Computed values

r²SCAN predicts that the C(i)-Ga(Si) complex in 4H-silicon carbide (4H polytype, charge -1, Cs symmetry, local vibrational mode: the 2nd highest of 2, in a phonon gap) has a mode KE fraction on one Si (1.87 Å from defect C) of 0.19, a fractional contribution to the mode kinetic energy from one C neighbor 1.34 Å from the defect's C of 0.15, a fraction of the mode's kinetic energy localized on the defect's C atom of 0.13, a fraction of the mode's kinetic energy on a nearby Si atom of 0.11 and a mode KE fraction on one Si (1.78 Å from defect C) of 0.10.
r²SCAN predicts that Al on Hf's site next to interstitial H in monoclinic HfO2 (space group P21/c) (charge -2, C1 symmetry, local vibrational mode: the 2nd highest of 3) has a fraction of the mode's kinetic energy localized on the defect's H atom of 0.96.
r²SCAN predicts that the N(i)-Ge(Si) complex in diamond cubic silicon (space group Fd-3m, cubic) (charge 0, Cs symmetry, local vibrational mode: the 2nd highest of 3 found about its light atoms) (remark: further local modes may be missing) has a fraction of the mode's kinetic energy localized on the defect's N atom of 0.73, a mode KE fraction on one Si (1.73 Å from defect N) of 0.15, a mode KE fraction on one Si (1.77 Å from defect N) of 0.08, a mode KE fraction on one Si (1.76 Å from defect N) of 0.04 and a vibration angle of the defect's N atom from a ⟨111⟩ direction of 14 deg.
r²SCAN gives the C(Si)-C(Si) complex in α-quartz silica (space group P3221, trigonal) (charge +1, C1 symmetry, local vibrational mode: the 2nd highest of 5) a mode kinetic energy fraction on the defect C with the longer nearest-neighbor C–O distance of 0.67, a squared amplitude of the normalised mass-weighted eigenvector on one O atom at a distance of 1.27 Å from the defect C of 0.21, a squared amplitude of the normalised mass-weighted eigenvector on one O atom at a distance of 1.28 Å from the defect C of 0.07 and a polar angle of the atomic motion, measured from c, for the defect C with the larger minimum C–O separation of 56 deg.